Calculated properties

[PBE] MgTiAgTl, (110)-oriented film, about 10 Å thick, with gallium in place of the outermost thallium: spin polarisation near the Fermi level = 16.83 %, largest spin moment on one atom = 0.689 μB
[PBEsol] IrCoAl2 (P4/mmm), Ga_Al, x_Ga = 25%: spin polarisation near the Fermi level = 9.73 %, net spin moment of the cell = 0.416 μB, largest spin moment on one atom = 0.260 μB
[PBE] CrFeS2 (P-3m1) (remark: doubtful: the average over energy may be far from the value at the Fermi level itself, and can even change the other way): spin polarisation near the Fermi level = -67.81 %
[AM05] (110) FeNi2 surface (I4/mmm), 8.9 Å thin film (remark: doubtful): spin polarisation near the Fermi level = -69.27 %
[LDA] CeTe3 (cerium tritelluride) (Cmcm), 2D sheet, layer count 1: spin polarisation near the Fermi level = 85.46 %, largest spin moment on one atom = 0.610 μB
[PBEsol] VSnSe2S2, 2D sheet: spin polarisation near the Fermi level = 33.54 %, largest spin moment on one atom = 0.567 μB
[PBE] RhCoAl2 (P4/mmm), (110) surface, 4.2 Å film (remark: doubtful): spin polarisation near the Fermi level = -48.91 %
[PBEsol] (11-20) NiCu surface (P-6m2), 8.6 Å thin film (remark: doubtful): spin polarisation near the Fermi level = -51.28 %
[PBE] B2 iron rhodium (Pm-3m), Mn_Fe, x_Mn = 12.5%: spin polarisation near the Fermi level = -53.47 %, net spin moment of the cell = 34.78 μB, largest spin moment on one atom = 3.743 μB
[PBEsol] CoNiB (Ima2) (remark: doubtful): spin polarisation near the Fermi level = -27.56 %
[revTPSS] VW2NbS8 (Pmm2) (remark: doubtful): spin polarisation near the Fermi level = -5.85 %, largest spin moment on one atom = 0.315 μB
[PBE] (001) fcc nickel surface, 5.3 Å thin film: spin polarisation near the Fermi level = -79.51 %, largest spin moment on one atom = 0.783 μB
[PBE] (001) β-manganese dioxide surface, 4.3 Å thin film (remark: not the ground state; doubtful): spin polarisation near the Fermi level = 98.19 %
[AM05] TiNbO4 (I-4m2), Hf_Ti, 1 of 5 replaced (remark: doubtful: the smearing may have much effect on the result): spin polarisation near the Fermi level = 30.34 %, net spin moment of the cell = 2.004 μB, largest spin moment on one atom = 0.334 μB
[PBEsol] CoNi (R-3m), (11-20) surface, 3.7 Å film (remark: doubtful): spin polarisation near the Fermi level = -80.70 %
[PBEsol] NiCu3 (C2/m), (010) surface, 3.8 Å film: spin polarisation near the Fermi level = -25.11 %, largest spin moment on one atom = 0.476 μB